Calculated properties

With DFT (r2SCAN), we obtain for monoclinic Mg3Pt7 (C2/m) a DOS at E_F with SOC of 0.61 per eV per atom and a cohesive energy including spin-orbit coupling of 4.75 eV/atom.
With r2SCAN+rVV10, we obtain for Tl2HgPtBr6 (Fm-3m) a DOS at E_F with SOC of 0.06 per eV per atom.
Calculations on monoclinic PtS2Sc6Se3 (C2/m) with DFT (r2SCAN) yield a DOS at E_F with SOC of 0.47 per eV per atom.
Calculations on Ni2Pt6Zn (P42/mnm) with DFT (r2SCAN) yield a DOS at E_F with SOC of 0.74 per eV per atom and a cohesive energy including spin-orbit coupling of 4.81 eV/atom.
Calculations on tetragonal Co4FeIr15 (P4/mmm) with DFT (r2SCAN) yield a DOS at E_F with SOC of 0.90 per eV per atom and a cohesive energy including spin-orbit coupling of 5.94 eV/atom.
With DFT (r2SCAN), we obtain for LaIrAuAl5 (Imm2) a DOS at E_F with SOC of 0.29 per eV per atom.
With DFT (r2SCAN), we obtain for monoclinic Hf2Nb3Si4 (P2_1/c) a DOS at E_F with SOC of 0.32 per eV per atom and a cohesive energy including spin-orbit coupling of 6.39 eV/atom.
Calculations on cubic AuGaPdZr (F-43m) with DFT (r2SCAN) yield a DOS at E_F with SOC of 0.39 per eV per atom.
Calculations on triclinic PdPtY3 (P-1) with DFT (r2SCAN) yield a DOS at E_F with SOC of 0.82 per eV per atom.
Calculations on Bi2Co2O7 (Fd-3m) with r2SCAN+U yield a DOS at E_F with SOC of 0.13 per eV per atom.
With DFT (r2SCAN), we obtain for orthorhombic CdScSn (Cmmm) a DOS at E_F with SOC of 0.43 per eV per atom.
Calculations on Sr2PdAu3As4 (P-4m2) with DFT (r2SCAN) yield a DOS at E_F with SOC of 0.37 per eV per atom.